1. PbCdSTe [No. 160], (11-20) slab, 6.3 Å film: PBEsol electron affinity (EA) 3.26 eV
2. 3R-MoS2 [R3m], sheet, 3 layers: LDA (remark: doubtful) electron affinity (EA) 4.60 eV; vs measured: MoS2 (P63/mmc): electron affinity = 4 eV
3. cubic CsO4Cl, (0 0 1) slab, 4.0 Å film: r2SCAN electron affinity (EA) 0.83 eV
4. tolbachite (CuCl2), freestanding sheet, 1 layer: PBE+D3(BJ) electron affinity (EA) 6.35 eV